Simulation summary

- Hf2TaSi2, (100) film, about 14 Å thick (on the ordered crystal's own axes): LDA density of states within about 0.2 eV of the Fermi energy 0.721 states/eV per atom
- Ag4CuAl3 [P2/m], (110) face, 4.9 Å thick: GGA-PBEsol density of states within about 0.2 eV of the Fermi energy 0.337 states/eV per atom